First-principles data

Calculations on Ca<sub>2</sub>HgSn<sub>3</sub>As<sub>2</sub>Se<sub>2</sub> [P-3m1] with r2SCAN+rVV10 yield a volume of 27.4 Å³/atom.

Calculations on the (001) surface of IrS2 [P-1] (slab: large) with r2SCAN meta-GGA yield an E<sub>ad</sub> of H using r²SCAN of -0.31 eV, a ΔE<sub>ads</sub>(CO) at the r²SCAN level of -0.05 eV and an E<sub>ads</sub>(H) − E<sub>ads</sub>(CO) (r²SCAN) of -0.26 eV.

With RPBE, we obtain for a (0001)-oriented Li<sub>7</sub>BaBi surface [P3m1] a ΔE_N (RPBE) of -1.73 eV.

Calculations on K6FeSb5S12 [C2] with r2SCAN+rVV10 yield a theoretical density of 3.11 g/cm^3, a decomposition energy (negative if stable) of 42 meV atom⁻¹ and an E<sub>coh</sub> of 3.41 eV per atom.

With r2SCAN+rVV10, we obtain for Hg<sub>13</sub>Te<sub>12</sub> [P-42m] (non-spin-polarized) a formation energy of -0.10 eV per atom.

Calculations on KPtSn [Pnma] with r2SCAN meta-GGA yield a G of 19 GPa and a Young's modulus of elasticity of 52 GPa.

With r2SCAN meta-GGA, we obtain for a (110)-oriented B2 TiRu surface a specific surface energy of 2.81 J m⁻².

Calculations on NaBeN [P2<sub>1</sub>3] with r2SCAN meta-GGA yield a theoretical density of 2.66 g/cm^3 and an E<sub>coh</sub> of 3.75 eV per atom.

With HSE06 hybrid DFT, we obtain for chalcopyrite zinc tin phosphide a calculated electronic band gap of 1.68 eV. Measurements on it find a band gap of 1.45 eV (chalcopyrite).

Calculations on HgZn<sub>3</sub>O<sub>4</sub> [Pmn2<sub>1</sub>] with r2SCAN meta-GGA yield a calculated electronic band gap of 0.11 eV.

Calculations on ScNb<sub>3</sub>O<sub>6</sub> [P6<sub>3</sub>22] (metal: Li) with r2SCAN meta-GGA yield a cathodic limit vs. Li of 1.65 V and a Li capacity of the first reduction step of 96 mAh/g.

Calculations on Ag<sub>3</sub>Al<sub>2</sub>C [P6<sub>3</sub>/mmc] with r2SCAN meta-GGA yield a net magnetization of 0.00 μ_B/atom.

With the study of doping limits (r2SCAN, against HSE06's band edges), we obtain for Cs<sub>2</sub>LiGe<sub>3</sub>As [P2<sub>1</sub>3] a p-type pinning level E<sub>pin</sub> − E<sub>VBM</sub> of 0.54 eV, an n-type Fermi-level limit below E<sub>C</sub> of 0.76 eV and a doping limit (lesser of n-type and p-type) of 0.54 eV.

With HSE06 hybrid DFT, we obtain for lithium iron(III) oxide [Pnma] a volume of 8.8 Å³/atom.

Calculations on Ca7Sn3O2 [Cmmm] with HSE06 hybrid DFT yield a calculated electronic band gap of 0.00 eV.

Calculations on Mn<sub>5</sub>Pt<sub>6</sub>Sb<sub>5</sub> [I-4] with r2SCAN meta-GGA yield a G of 32 GPa and a Young's modulus of elasticity of 87 GPa.